Simulation summary

compound, symmetry, theory, volume [Å³ per atom]
Ca6SbAs2I3, "C2/m, No. 12", r2SCAN+rVV10, 31.7
La4In3Ga, "P4/mmm, No. 123", r²SCAN, 29.9
LaInGe, "P3m1, No. 156", r²SCAN, 27.3
CsBeScTe3, Cmcm, r2SCAN+rVV10, 32.2